Simulation summary

formula, space group, system, theory, remark, result, experimental value
tellurium (Te), P3121, "copper on a lattice site (Cu_Te), 1 in 27", DFT-PBEsol, -, substitution energy 0.57 eV, -
La2RuAlO6, R-3, -, r2SCAN+D3(BJ)-ATM, -, magnetic moment 0.10 μB/atom, -
CuInS2, Pna21, "(010) surface, 15.5 Å film", OFR2, -, electron affinity 4.38 eV, "CuInS2 (chalcopyrite, I-42d): electron affinity 4.04 eV"
rutile SnO2, P42/mnm, "Li substituting for Sn, 1 in 8", DFT-HSE06, -, calculated energy of the lowest unoccupied state relative to the highest occupied state 0.413 eV, -
barium aluminum niobate (Ba2AlNbO6), P4/mmm, "neutral oxygen vacancy defect (Vac_O) (next to 2 Al), 40-atom cell", DFT-r2SCAN, "doubtful: the moment doesn't fit the electron count, so bands are partly filled on this k-mesh", total spin magnetic moment of the cell 0.889 μ_B; maximum local spin moment 0.127 μ_B, -
C15 NbCr2, Fd-3m, "Ga substituting for Nb, 1 in 8", DFT-r2SCAN, -, density of states within about 0.4 eV of the Fermi energy 0.798 states/eV per atom, -
CsRbNb2N4, F-43m, -, DFT-r2SCAN, -, ΔEf -1.03 eV per atom, -
monoclinic V6C5, C2/m, "neutral N interstitial, 33-atom cell", DFT-r2SCAN, -, largest displacement of a host atom 0.101 angstrom, -
Cu2 Mg1 Zn4, R-3m, "(10-11) slab, 10.8 Å film", DFT-PBEsol, "doubtful: the cells may differ in a second way, such as a distortion that only some of them made, so their differences needn't come from the stated change", density of states within about 0.2 eV of the Fermi energy 0.301 states/eV per atom, -
Au4 Mn1 Y1, P4/mmm, "(110) slab, 5.0 Å film", DFT-PBEsol, -, calculated bandgap energy 0.00 eV, -
stannite-type Cu2CdGeTe4, -, "molybdenum substituting for cadmium (Mo_Cd), 1 in 5", vdW-DF2, doubtful: it includes the strain energy of another functional's geometry, substitution energy 1.66 eV, -
Ga4 Pt1 Sr2 Zn3, P-4m2, "neutral gallium vacancy defect (Vac_Ga) (site 3 of 3), 30-atom cell", optB88-vdW, -, density of states within about 0.4 eV of the Fermi energy 0.441 states/eV per atom, -
Au1 Pd1 Sn1, I4mm, -, DFT-r2SCAN, -, density of states within about 0.2 eV of the Fermi energy 0.352 states/eV per atom; ⟨vF⟩ 9.641 10⁵ m/s, -
Al1 As18 In17, R3m, -, HISS, -, calculated largest spacing between adjacent energy levels near the Fermi level 0.840 eV; calculated energy of the lowest unoccupied state relative to the highest occupied state 0.840 eV, -
Co4 Ni3 Ru1, Pmm2, "(110) slab, 8.1 Å film", DFT-HSE06, -, calculated bandgap energy 0.00 eV, -
SrLa2, P-3m1, -, SevenNet-0 (machine-learned potential), -, elastic stiffness coefficient c44 3.65 GPa; Poisson's ratio (Hill) 0.392; polycrystalline longitudinal sound velocity 2.417 km/s; transverse elastic wave velocity in the polycrystal 1.019 km/s; θD from elastic constants 98.36 K, -
Al8 Rh2 Ti1, Immm, "neutral rhodium vacancy defect (Vac_Rh), 33-atom cell, from the pure elements", PET-MAD-S 1.6 (machine-learned potential), -, E_form 3.77 eV, -
YFeSi, P4/nmm, "(100) surface, 8.0 Å film", PBEsol+DMFT, -, maximum long-time d-shell magnetic moment in the paramagnetic phase 0.888 μ_B; maximum instantaneous local moment of a d shell 1.867 μ_B; effective mass enhancement 1.669, -
ScAlO3 perovskite, Pnma, "Lu substituting for Sc, 25% Lu", v2-sregTM, -, calculated largest spacing between adjacent energy levels near the Fermi level 4.786 eV; calculated energy of the lowest unoccupied state relative to the highest occupied state 4.786 eV, -
Mo1 N2 Zr1, P31m, -, SCAN+rVV10, doubtful: it includes the strain energy of another functional's geometry, ΔEf -1.25 eV per atom, -
Na1 Se2 Sm1, R-3m, "(11-20) slab, 4.2 Å film", DFT-r2SCAN, -, VBM depth below vacuum 5.34 eV, -
Al1 Ti2, P63/mmc, "neutral titanium vacancy defect (Vac_Ti) (11-fold site), 36-atom cell", DFT-r2SCAN, -, density of states within about 0.4 eV of the Fermi energy 1.020 states/eV per atom, -
BaP2O4H4, Ccce, "Cl substituting for O, 1 in 16", r2SCAN+D4, -, total spin magnetic moment of the cell 1 μ_B; maximum local spin moment 0.151 μ_B, -
Mo1 S2 Se2 W1, Pmc21, "nanosheet, 2 layers", DFT (LDA), -, electron affinity 4.26 eV, -